Calculated properties

formula	space group	case	method	remark	result
zircon-type hafnium(IV) silicate	-	diffusion of interstitial Au, singly negative	r²SCAN	this method missed its lab check	ΔE$_m$ ([0 0 1] direction) 0.39 eV
TaTbO4	C2/c	Tb_Ta, optimal growth conditions for forming the defect	r2SCAN with HSE06 band edges	further charges may be stable	E$_{form}$ (E$_F$ at midgap) 0.21 eV
Cu2CdSiSe4	Pmn21	Si on Cu's site, in the growth that favours it most	r2SCAN with HSE06 band edges	further charges may be stable	formation energy in the +3 charge state with the Fermi level at the valence band maximum 1.19 eV; formation energy in the +2 charge state with the Fermi level at the valence band maximum 1.54 eV; formation energy in the +1 charge state with the Fermi level at the valence band maximum 1.75 eV; formation energy in the 0 charge state with the Fermi level at the valence band maximum 3.20 eV; formation energy in the -1 charge state with the Fermi level at the valence band maximum 4.83 eV
RhBi2	P21/c	(100) surface, ending in Bi over Rh	r²SCAN	-	surface energy 0.8 J/m2
magnesium scandium sulfide (MgSc$_2$S$_4$)	Fd$\bar{3}$m, #227	Mg vacancy defect, growth conditions giving the lowest defect formation energy	r2SCAN with HSE06 band edges	-	E$_{form}$ (E$_F$ at midgap) 1.11 eV
Mg3CdTe4	P-43m	N on Te's site	r2SCAN+rVV10 with HSE06 band edges	further charges may be stable	emission linewidth at room temperature for electron capture by the 0 charge state 0.36 eV
CaCe$_2$Br$_6$	C2/m, #12	-	r2SCAN+rVV10	-	net magnetic moment of the monolayer 4 μB per formula unit; single-layer thickness (outermost atoms, center to center) 4.11 Å; interlayer distance in the bulk crystal 6.64 Å; shortest interatomic distance between layers 3.83 Å
InTeI(20$\bar{1}$) surface	P2$_1$/c, #14	terminated by I over Te and In, from the bulk band edges	HSE06	-	IP 6.6 eV
SrGa$_2$Ge$_2$O$_8$	P2$_1$/c, #14	Sr vacancy defect	r2SCAN with HSE06 band edges	further charges may be stable	number of unpaired spins in charge state +2 2; number of unpaired spins in charge state -1 1; number of unpaired spins in charge state -2 0.00
Mg$_2$ZnO$_3$	Cmc2$_1$, #36	Zn vacancy defect	r2SCAN with HSE06 band edges	-	number of unpaired spins in charge state -1 1; number of unpaired spins in charge state -2 0.00
2H-tungsten(IV) sulfide	P6$_3$/mmc, #194	C–C complex ($\mathrm{C_{S}}$–$\mathrm{C_{S}}$)	HSE06	shallow levels aren't counted	most positive stable charge state 0 e; lowest stable net charge -2 e
Ca4Mg3Ag	P4/mmm	(104) surface, ending in Ca4Mg3Ag over Ca4Mg3Ag	r²SCAN	-	surface energy 0.6 J/m2
Zn$_{0.375}$Ni$_{0.625}$O	Fm$\bar{3}$m, #225	disordered solid solution	r2SCAN+U	-	average magnitude of the local Ni spin moment (atomic spheres) 1.67 Bohr magnetons
Sr$_3$In$_2$P$_4$	Pnnm, #58	In antisite on the Sr site, site 2a: 0 0 0	r2SCAN+rVV10 with HSE06 band edges	-	number of unpaired spins in charge state +1 0.00; number of unpaired spins in charge state 0 1; number of unpaired spins in charge state -1 0.00
MgZnTe$_2$	P$\bar{4}$m2, #115	Al on the Mg site	HSE06	further charges may be stable	(1+/1-) level relative to the valence band maximum 2.49 eV; (1+/1-) level's depth below the conduction band minimum 0.05 eV
Sr$_7$GeN$_6$	Pbcn, #60	Al on the Ge site	r2SCAN with HSE06 band edges	-	ZPL (e⁻ capture at q = 0) 1.55 eV; Franck–Condon shift for electron capture at charge 0 0.57 eV; mean energy of the phonons coupled to electron capture by a center of charge 0 48 meV; lower bound on the Huang–Rhys factor S for electron capture in charge state 0 12.0; classical electron capture barrier for charge state 0 0.42 eV; luminescence peak if a centre of charge 0 captures an electron radiatively 0.98 eV